First-principles data

## orthorhombic PtSiS (space group Pca2_1)
r²SCAN results
elastic constant C44: 71.2 GPa
elastic constant C55: 73.5 GPa
elastic constant C66: 74.9 GPa

## monoclinic germanium(IV) sulfate (space group C2/c), holes
HSE06 with spin–orbit coupling results
remark: The holes are so heavy that they may hop rather than move in bands, which the calculation assumes
absolute Seebeck coefficient S(T = 300 K) at doping level N = 1e+18 cm⁻³: 799 μV/K
absolute Seebeck coefficient S(T = 300 K) at doping level N = 1e+19 cm⁻³: 600 μV/K
absolute Seebeck coefficient S(T = 300 K) at doping level N = 1e+20 cm⁻³: 402 μV/K
absolute Seebeck coefficient S(T = 300 K) at doping level N = 1e+21 cm⁻³: 204 μV/K

## orthorhombic BaZnMnSe3 (space group Cmcm), at 300 kelvin
r2SCAN+rVV10 results
upper cut-off frequency enclosing 50% of the integrated spectral thermal conductivity κ(ω): 49 cm^-1
upper cut-off frequency enclosing 90% of the integrated spectral thermal conductivity κ(ω): 115 cm^-1

## HfZnPN (space group R-3m)
r2SCAN with spin–orbit coupling results
remark: The undoped crystal's own electrons and holes change the coefficient by 10 μV/K or more up to 10¹⁹ per cm³ at 600 K and up to 10²⁰ at 900 K, and the second set's often at heavier doping and lower temperature too. Those values hang on the gap, and on giving electrons and holes the same relaxation time. r2SCAN usually makes a gap too narrow. HSE06 gives these bands a gap of 0.78 eV
carrier concentration n = p in the undoped material at 300 K: 2.8e+16 cm^-3
carrier concentration n = p in the undoped material at 600 K: 2.7e+18 cm^-3
carrier concentration n = p in the undoped material at 900 K: 1.6e+19 cm^-3